| compound | symmetry | system | method | remark | result |
|---|---|---|---|---|---|
| a-In–Ga–Zn–O with cation ratio In:Ga:Zn = 2:1:3 | - | O atom (bonded to 2 In and 1 Zn; to 3 In and 1 Zn without the defect; 2.72 Å from the defect) at an O vacancy (charge 0; the missing O was bonded to 1 In and 2 Zn; nearest metals In at 1.2 Å, Zn at 2.3 Å, Zn at 2.4 Å, In at 3.0 Å and Zn at 3.1 Å) | r2SCAN | not checked against measurements; a learned potential made the glass; includes a lasting rearrangement of the glass; with the core hole its sign may differ | O 1s binding energy shift in the initial-state approximation, relative to the O mean in the pristine film 0.28 eV; initial-state O 1s core-level binding energy shift relative to the same atom in the defect-free structure 0.06 eV |
| reaction Ru(cyclo[C(C(CH3)2)CHCHC(CH3)CHCH])* → Ru* + cyclo[C(C(CH3)2)CHCHC(CH3)CHCH]* on Ru(0001) | - | - | rev-vdW-DF2 | the barrier may be too low, as DFT didn't follow the whole path | length of the breaking Ru-C bond in the transition state 3.01 angstrom; imaginary frequency of the transition state (magnitude, rigid slab) 23 cm^-1; total net Bader charge of the adsorbed species in the TS geometry -0.52 e; change in forward activation energy on including zero-point energy 0.00 eV |
| YSi | Cmcm, No. 63 | stoichiometric crystal | r2SCAN + transition-state theory with r2SCAN vibrations | this method missed its lab check on diffusion in compounds; a lower path may exist | E$_{a}$ of the net-transport (non-tracer) diffusivity of Si along b at 300 °C 4.39 eV; log10 of the mass-transport (non-tracer) diffusion coefficient of Si along the b axis in cm²/s at 100 °C -58.7; log10 of the mass-transport (non-tracer) diffusion coefficient of Si along the b axis in cm²/s at 300 °C -37.9; log10 of the mass-transport (non-tracer) diffusion coefficient of Si along the b axis in cm²/s at 400 °C -32.2; D$_{0}$,b(Si), net-transport diffusion coefficient, not tracer 5 cm²/s; V$_{a}$ of D_Si parallel to the b-axis (net-transport diffusivity, not tracer) 0.21 atomic volumes |
| a-In–Ga–Zn–O with cation ratio In:Ga:Zn = 2:3:1 | - | O atom (bonded to 3 Ga at 1.85 to 1.95 Å), defect-free, quenched sample 1 | r2SCAN with semicore states | such values missed their lab check; a learned potential made the glass | ¹⁷O QCC (C_Q) 5.81 MHz |